DFT results

[r2SCAN meta-GGA] hexagonal ordered Zr0.5Ti0.5Cr2 [P6_3mc, no. 186]: crystal density = 6.74 g/cc, energy above the lowest-energy combination of other phases = 165 meV per atom, cohesive energy = 3.89 eV/atom, electronic DOS g(EF) = 0.54 per eV per atom
[r²SCAN+U] NiB2O4 [C2/c]: crystal density = 4.46 g/cc, energy above the lowest-energy combination of other phases = -3 meV per atom
[r2SCAN meta-GGA] hexagonal Sc2Mn3Os [P6_3/mmc, no. 194]: crystal density = 7.61 g/cc, energy above the lowest-energy combination of other phases = -26 meV per atom, cohesive energy = 4.60 eV/atom, electronic DOS g(EF) = 1.13 per eV per atom
[r2SCAN meta-GGA] CsAgCuF6 [C2/c]: crystal density = 4.72 g/cc, energy above the lowest-energy combination of other phases = 3 meV per atom, cohesive energy = 3.35 eV/atom
[r2SCAN meta-GGA] monoclinic K2Mn4S5 [C2/m, no. 12]: crystal density = 2.79 g/cc, cohesive energy = 3.81 eV/atom
[r2SCAN meta-GGA] Cu4NiO5 [C2/m]: crystal density = 6.67 g/cc, energy above the lowest-energy combination of other phases = 111 meV per atom, cohesive energy = 4.17 eV/atom
[DFT (PBE)] CaGdAlO4 [Cmc21]: crystal density = 5.83 g/cc, energy above the lowest-energy combination of other phases = 33 meV per atom, cohesive energy = 6.22 eV/atom
[r²SCAN+rVV10] NHCl [P-1]: crystal density = 1.70 g/cc, energy above the lowest-energy combination of other phases = 391 meV per atom, cohesive energy = 2.86 eV/atom
[r²SCAN+U] cubic Ba4Co3O7 [I-43m, no. 217]: crystal density = 5.86 g/cc
[r²SCAN+U] monoclinic NaWF6 [C2/m, no. 12]: crystal density = 3.99 g/cc, energy above the lowest-energy combination of other phases = -33 meV per atom
[r²SCAN+rVV10] orthorhombic K2CrS2 [Ibam, no. 72]: crystal density = 2.47 g/cc, cohesive energy = 3.49 eV/atom
[r2SCAN meta-GGA] TlOCl [P4/nmm]: crystal density = 8.21 g/cc, energy above the lowest-energy combination of other phases = 106 meV per atom, cohesive energy = 2.80 eV/atom, electronic DOS g(EF) = 0.08 per eV per atom